Calculated properties

InGa2AlN2As2 (space group #6) by HISS => electronic density of states near the Fermi level (within about 0.2 eV) 0.058 states/eV per atom
Ba2SrAs2O8 (space group R-3m) by r²SCAN+D3(BJ) => average ε∞ 3.250, direction-averaged n(0) 1.803, Δn (ne − no) 0.026
Sr3OSe2 (space group #164) by DD-RSH-CAM => theoretical Eg (direct) 3.952 eV
CaZnOS (space group P63mc) by SevenNet-0+D3(BJ) (machine-learned potential) (remark: without LO-TO splitting) => maximum zone-center phonon frequency (no LO-TO splitting) 578 cm⁻¹